| formula | symmetry | case | functional | remark | result |
|---|---|---|---|---|---|
| Au3 Cu1 In1 | P21/c, no. 14 | (001) slab, thickness t = 12.5 Å | HSE06 | doubtful | density of electronic states g(E) within roughly 0.2 eV on either side of the Fermi level 0.223 states/eV per atom |
| Li1 Na1 Te1 | P4/nmm, no. 129 | (100) slab, thickness t = 11.2 Å | PET-OMAD-S (machine-learned potential) | - | E_surf 0.42 J m⁻² |
| As1 Sc2 Te1 | R-3m, no. 166 | - | r2SCAN+rVV10 | - | density of electronic states g(E) within roughly 0.2 eV on either side of the Fermi level 0.452 states/eV per atom; average Fermi velocity 4.832 10⁵ m/s |
| Be6 Hg2 Mg1 Te12 Zn3 | Cm, no. 8 | - | HSE06 | doubtful | conduction-band effective mass 0.37 mₑ |
| NbW3S6Se2 | Imm2 | Mo substituting for W (next to 6 S), 1 in 6 | r2SCAN+D3(BJ) | - | unit-cell edge length a 3.247 Å; b 24.83 Å; c 5.621 Å; ⟨d_NN⟩ (dopant site, 6-fold coordination) 2.417 Å; relative change in mean atomic volume -0.080 % |
| Cs1 La2 O4 Rb1 | P-6m2, no. 187 | Va(Cs)^0, calculated in a cell of 32 atoms | r2SCAN | - | total spin moment m_s of the cell 1 μ_B; largest single-site spin moment (m_max) 0.083 μ_B |
| TiVWMn | F-43m | Cr substituting for Mn, 1 in 8 | PET-OMat-S (machine-learned potential) | - | substitution energy 0.41 eV |
| ScTiNi | P-62m | (10-10) surface, 14.5 Å film | HSE06 | - | work function 3.41 eV |
| Ba2 Sn1 Te3 | P-3m1, no. 164 | (11-20) slab, thickness t = 11.9 Å | HISS+SOC | - | conduction band minimum below the vacuum level 2.63 eV |
| Ge4 Hf1 Sc1 | Amm2, no. 38 | (010) slab, thickness t = 7.6 Å | r2SCAN-L | - | work function 4.41 eV |
| Ca2 O4 Pd1 | Fd-3m, no. 227 | - | N12 | - | heat of formation -1.39 eV/atom |
| Al6 As1 N1 Sb4 | C2, no. 5 | Va(Sb)^0 (site 1 of 4), 36-atom supercell, referenced to the pure elements | r2SCAN+D3(BJ)-ATM+SOC | doubtful: it includes the strain energy of another functional's geometry | formation energy E_f 2.49 eV |
| Pt1 S6 Sn1 V1 | Cm, no. 8 | sheet, 2 layers thick | r2SCAN+D3(BJ) | - | largest single-site spin moment (m_max) 1.207 μ_B |
| K3NaMo2O8 | P-3m1 | neutral F interstitial, 42-atom cell | r2SCANh | - | computed max. energy gap near E_F 2.767 eV; computed E_gap (HOMO-LUMO) 2.767 eV; total spin moment m_s of the cell 1 μ_B; largest single-site spin moment (m_max) 0.717 μ_B |
| Cl1 Mn1 S2 Sb1 | Pnma, no. 62 | (010) slab, thickness t = 3.8 Å | HSE06 | not the ground state | E_surf 0.20 J m⁻² |
| Ag1 Pd8 | I4/mmm, no. 139 | - | EAM (force field) | - | lowest zone-center optical phonon frequency (negative if imaginary) 104.9 cm^-1 |
| MnCo2Sn | Fm-3m | Cd substituting for Sn, 25% Cd | PBEsol | doubtful | density of electronic states g(E) within roughly 0.4 eV on either side of the Fermi level 0.667 states/eV per atom; degree of spin polarisation around E_F 32.49 % |
| Cu1 Ga1 Pt2 Sr1 | I-4m2, no. 119 | - | HSE06 | doubtful: it includes the strain energy of another functional's geometry | heat of formation -0.68 eV/atom |
| Fe2 In1 Nb1 | Fm-3m, no. 225 | (110) slab, thickness t = 8.6 Å | PBEsol | - | density of electronic states g(E) within roughly 0.2 eV on either side of the Fermi level 0.962 states/eV per atom; degree of spin polarisation around E_F -49.43 %; largest single-site spin moment (m_max) 1.958 μ_B |
| ordered Hg0.6Zn0.4Te | I-4m2, no. 119 | (100) slab, thickness t = 6.7 Å | r2SCAN | - | conduction band minimum below the vacuum level 3.92 eV |
| In1 La3 Ni1 S6 Sb1 | P1, no. 1 | pair in the far arrangement | r2SCAN+rVV10 | - | computed max. energy gap near E_F 0.620 eV; computed E_gap (HOMO-LUMO) 0.367 eV |
| Au6 In1 Sn3 | Cmc21, no. 36 | (110) slab, thickness t = 13.9 Å | HSE06 | doubtful: it includes the strain energy of another functional's geometry | E_surf 0.46 J m⁻² |
| In2Ga2BAs5 | I-4m2 | (100) surface, 4.0 Å film | optB88-vdW | - | computed energy band gap 0.57 eV |
| MgPt6Bi | P4/mmm | neutral Pt vacancy (next to 4 Mg and 8 Pt), 32-atom cell, from the pure elements | r2SCAN+SOC | doubtful: it includes the strain energy of another functional's geometry | formation energy E_f 1.77 eV |